Simulation summary

formula; case; functional; remark; decadic logarithm of the forward rate coefficient in s⁻¹ at 200 °C; decadic logarithm of the forward rate coefficient in s⁻¹ at 300 °C; decadic logarithm of the forward rate coefficient in s⁻¹ at 400 °C
SiH2I2* → SiHI2* + H* over Ni-terminated δ-phase Ni2Si(100) (setting b < a < c) carrying 22.9 Ni atoms nm⁻²; slab area 1.05 × 10⁻¹⁴ cm² per cell; harmonic transition-state theory on r²SCAN+rVV10//rev-vdW-DF2; "the same calculation in rev-vdW-DF2 missed its lab check on clean surfaces' barriers; may include the slab's own magnetism; it may split as it lands; the saddle is mainly another motion than the bond's breaking; further bonds break past the saddle"; 11.5; 11.6; 11.8